formula; space group; case; method; substitution energy E_sub [eV]
MnFeSn4; I422; Cr_{Mn}, 1 of 4 replaced; r²SCAN+rVV10; 0.44